DFT results

gaseous B(PH3)⁻, triplet, anion of: (phosphine)boron / ωB97X-D3(BJ) / d(B–P) 1.881 angstrom